First-principles data

- NaAgPuBr$_{6}$ (P$\bar{3}$1c, No. 163): r2SCAN+U Na-site V$_{zz}$ 0.028 ×10²¹ V/m², Na quadrupolar asymmetry parameter η$_{Q}$ 0.00, Na quadrupolar coupling constant C$_{Q}$ (absolute value) 0.071 MHz, highest NQR transition frequency for Na 0.035 MHz, Ag-site V$_{zz}$ -0.156 ×10²¹ V/m², Ag quadrupolar asymmetry parameter η$_{Q}$ 0.00